orthorhombic Au₂SiTe₃ [Imm2, No. 44] / r2SCAN+rVV10 (remark: metallic, and in good metals electrons carry most of the heat) / bulk-to-shear modulus ratio: 3.43 / longitudinal wave speed cL: 3.31 km/s / transverse elastic wave velocity vt: 1.51 km/s / mean sound velocity vm: 1.71 km/s / TD: 165 K / lower limit of lattice thermal conductivity: 0.37 W/(m K)
monoclinic GaZr₂Si [P2₁/m, No. 11] / r2SCAN (remark: metallic, and in good metals electrons carry most of the heat) / bulk-to-shear modulus ratio: 1.52 / longitudinal wave speed cL: 6.33 km/s / transverse elastic wave velocity vt: 3.75 km/s / mean sound velocity vm: 4.15 km/s / TD: 468 K / lower limit of lattice thermal conductivity: 1.1 W/(m K)
hexagonal Co₂Pr₂I [P6₃/mmc, No. 194] / r2SCAN+rVV10 (remark: metallic, and in good metals electrons carry most of the heat) / bulk-to-shear modulus ratio: 2.06 / longitudinal wave speed cL: 3.72 km/s / transverse elastic wave velocity vt: 2.02 km/s / mean sound velocity vm: 2.25 km/s / TD: 229 K / lower limit of lattice thermal conductivity: 0.50 W/(m K)
ScZrFeRh [P4mm] / r2SCAN (remark: metallic, and in good metals electrons carry most of the heat) / bulk-to-shear modulus ratio: 2.13 / longitudinal wave speed cL: 5.47 km/s / transverse elastic wave velocity vt: 2.94 km/s / mean sound velocity vm: 3.28 km/s / TD: 385 K / lower limit of lattice thermal conductivity: 0.98 W/(m K)
monoclinic Sn₂InGeTe₄ [P2/m, No. 10] / r2SCAN+rVV10 (remark: metallic, and in good metals electrons carry most of the heat) / bulk-to-shear modulus ratio: 1.97 / longitudinal wave speed cL: 3.55 km/s / transverse elastic wave velocity vt: 1.95 km/s / mean sound velocity vm: 2.18 km/s / TD: 209 K / lower limit of lattice thermal conductivity: 0.43 W/(m K)
Mg3AgIn2 [P4/mmm] / r2SCAN (remark: metallic, and in good metals electrons carry most of the heat) / bulk-to-shear modulus ratio: 5.26 / longitudinal wave speed cL: 3.49 km/s / transverse elastic wave velocity vt: 1.36 km/s / mean sound velocity vm: 1.54 km/s / TD: 166 K / lower limit of lattice thermal conductivity: 0.45 W/(m K)
tetragonal Ag₂SO₄ (disilver sulfate) [I-42m, No. 121] / r2SCAN / bulk-to-shear modulus ratio: 4.41 / longitudinal wave speed cL: 3.58 km/s / transverse elastic wave velocity vt: 1.49 km/s / mean sound velocity vm: 1.69 km/s / TD: 204 K / lower limit of lattice thermal conductivity: 0.60 W/(m K)
weberite-type La3TaO7 [Cmcm] / r2SCAN / bulk-to-shear modulus ratio: 1.99 / longitudinal wave speed cL: 5.95 km/s / transverse elastic wave velocity vt: 3.26 km/s / mean sound velocity vm: 3.64 km/s / TD: 437 K / lower limit of lattice thermal conductivity: 1.1 W/(m K)
cubic Al₂Ni₆Tm₃ [Im-3m, No. 229] / r2SCAN (remark: metallic, and in good metals electrons carry most of the heat) / bulk-to-shear modulus ratio: 1.86 / longitudinal wave speed cL: 4.71 km/s / transverse elastic wave velocity vt: 2.64 km/s / mean sound velocity vm: 2.94 km/s / TD: 352 K / lower limit of lattice thermal conductivity: 0.90 W/(m K)
orthorhombic PdRhP [Pnma, No. 62] / r2SCAN (remark: metallic, and in good metals electrons carry most of the heat) / bulk-to-shear modulus ratio: 3.14 / longitudinal wave speed cL: 5.29 km/s / transverse elastic wave velocity vt: 2.50 km/s / mean sound velocity vm: 2.81 km/s / TD: 349 K / lower limit of lattice thermal conductivity: 0.99 W/(m K)
alpha-trizinc diphosphate / r2SCAN / bulk-to-shear modulus ratio: 1.68 / longitudinal wave speed cL: 4.22 km/s / transverse elastic wave velocity vt: 2.43 km/s / mean sound velocity vm: 2.70 km/s / TD: 343 K / lower limit of lattice thermal conductivity: 0.92 W/(m K)
sanbornite (barium disilicate) / r2SCAN / bulk-to-shear modulus ratio: 1.60 / longitudinal wave speed cL: 5.32 km/s / transverse elastic wave velocity vt: 3.11 km/s / mean sound velocity vm: 3.45 km/s / TD: 415 K / lower limit of lattice thermal conductivity: 1.1 W/(m K)
tetragonal Sn₆Fe₄Mg [I-42m, No. 121] / r2SCAN (remark: metallic, and in good metals electrons carry most of the heat) / bulk-to-shear modulus ratio: 1.76 / longitudinal wave speed cL: 4.17 km/s / transverse elastic wave velocity vt: 2.37 km/s / mean sound velocity vm: 2.64 km/s / TD: 290 K / lower limit of lattice thermal conductivity: 0.68 W/(m K)
rhombohedral Ga₂MnMgO₆ [R3, No. 146] / r2SCAN+U / bulk-to-shear modulus ratio: 1.97 / longitudinal wave speed cL: 7.98 km/s / transverse elastic wave velocity vt: 4.39 km/s / mean sound velocity vm: 4.89 km/s / TD: 684 K / lower limit of lattice thermal conductivity: 2.1 W/(m K)
monoclinic Pt₈WV₂ [C2/m, No. 12] / r2SCAN (remark: metallic, and in good metals electrons carry most of the heat) / bulk-to-shear modulus ratio: 2.33 / longitudinal wave speed cL: 4.69 km/s / transverse elastic wave velocity vt: 2.45 km/s / mean sound velocity vm: 2.74 km/s / TD: 331 K / lower limit of lattice thermal conductivity: 0.88 W/(m K)
orthorhombic Al₈Pd₃Sr₃ [Immm, No. 71] / r2SCAN (remark: metallic, and in good metals electrons carry most of the heat) / bulk-to-shear modulus ratio: 1.32 / longitudinal wave speed cL: 4.74 km/s / transverse elastic wave velocity vt: 2.91 km/s / mean sound velocity vm: 3.21 km/s / TD: 345 K / lower limit of lattice thermal conductivity: 0.76 W/(m K)